First-principles data

V3CrW2 (Amm2) | PBEsol | calculated electronic band gap 0.00 eV
InGaSSe (Pm) | r2SCAN+D3(BJ) | calculated electronic band gap 1.26 eV